Calculated properties

DFT-PBEsol run on monoclinic B₂NAs(010) surface (space group C2/m), film thickness 5.3 Å finished: surface energy per unit area = 1.02 J/m^2
EAM (force field) run on L12 Fe₃Ni(111) surface (space group Pm3̄m), film thickness 8.0 Å finished: surface energy per unit area = 1.62 J/m^2
DFT-PBEsol run on B4 ZnO(101̄0) surface, film thickness 8.4 Å finished: surface energy per unit area = 0.99 J/m^2
DFT-PBEsol run on hexagonal IrCu(112̄0) surface (space group P6̄m2), film thickness 4.0 Å finished: surface energy per unit area = 2.57 J/m^2